crystal; space group; system; functional; remark; result
BaCoSe2O8; C2/m; -; WC; doubtful: it includes the strain energy of another functional's geometry; heat of formation -1.2 eV/atom
Ru5Ni3; P-6m2; -; SevenNet-0 (machine-learned potential); -; "single-crystal elastic constant C44 21.55 GPa; Poisson's ratio (Voigt–Reuss–Hill average) 0.435; polycrystalline longitudinal elastic wave velocity v_l 5.290 km s⁻¹; isotropic aggregate V_S 1.798 km s⁻¹; Debye temperature from elastic constants 259.9 K"
Ni-In compound NiIn3; P42/mnm, tetragonal; (100) face, 6.8 Å thick film; HSE; doubtful: it includes the strain energy of another functional's geometry; surface energy σ 0.8 J/m^2
β-Sr2SiO4; P21/c; Rh substituting for Sr (17-fold site), 1 in 8; r²SCAN; doubtful; theoretical largest energy gap near the Fermi level 1.187 eV
strontium gallium silicide SrGa2Si2; P-3m1, trigonal; (11-20) face, 8.4 Å thick film; HSE; doubtful: it includes the strain energy of another functional's geometry; surface energy σ 0.7 J/m^2
Zn-Al compound Zn3Al; I4/mmm, tetragonal; In(Al) defect, 1/8 substitution; GGA-PBEsol; -; average DOS within approximately ±0.4 eV of the Fermi level 0.318 states/eV per atom
TiCrIr6; P4/mmm; neutral Cr-on-Ti antisite, 32-atom cell, from the pure elements; r²SCAN; -; ΔE_f 2.0 eV
calcium silver zinc germanide Ca2AgZn4Ge3; P-4m2, tetragonal; neutral Ag(Zn) defect (site 3 of 3), 30-atom host supercell, chemical potentials taken from the elemental phases; MACE-MPA-0 (machine-learned potential); -; ΔE_f 0.2 eV